Calculated properties

HfSiC2 [P3m1] / DFT (PBE) / volume: 13 Å³/atom
HfSnO<sub>4</sub> [Cmmm], nitrogen substituting for oxygen (N<sub>O</sub>) (next to 2 Hf and 1 Sn), 1 in every 16 substituted / SevenNet-0 (machine-learned potential) / substitution energy: 4.7 eV
G-phase MnAl<sub>12</sub>, (001)-oriented surface, 3.7-Å-thick slab / WC / magnetic moment: 0.2 μB/atom
Pd<sub>3</sub>CuSn<sub>4</sub> [P-3m1], (10-10)-oriented surface, 3.6-Å-thick slab / DFT (PBE) / work function: 4.4 eV
C40 TaSi<sub>2</sub> [P6<sub>4</sub>22], (0001)-oriented surface, 4.4-Å-thick slab / PET-OMAD-S (machine-learned potential) / surface energy: 2.2 J/m2
HfSSe, neutral selenium-site vacancy (V<sub>Se</sub>) in a sheet, supercell of 36 atoms / DFT (PBE) (remark: doubtful) / net spin moment of the cell: 0.000 μB
NaLi3S2 [Fd-3m] / DFT-LDA / calculated widest gap near the Fermi level: 3.186 eV / calculated gap between filled and empty levels: 3.186 eV
ordered Mg<sub>0.5</sub>Zn<sub>0.5</sub>O [Pmmn], (100)-oriented surface, 7.6-Å-thick slab / DFT (PBE) / ionization potential: 4.8 eV
Ag, substitutional palladium (Pd<sub>Ag</sub>), 6.25% Pd doping / optB88-vdW / density of states within about 0.4 eV of the Fermi level: 0.278 states/eV per atom
ordered W<sub>0.5</sub>Mo<sub>0.5</sub>Si<sub>2</sub> [P4/mmm], (110)-oriented surface, 6.8-Å-thick slab / DFT-LDA / surface energy: 2.5 J/m2
Co<sub>3</sub>Ni<sub>2</sub>Si<sub>10</sub> [C2/m] / DFT (PBE) / density of states within about 0.4 eV of the Fermi level: 0.219 states/eV per atom
ordered PbSe<sub>0.8</sub>Te<sub>0.2</sub> [C2/m], (100)-oriented surface, 12.6-Å-thick slab / DFT (PBEsol) / surface energy: 0.4 J/m2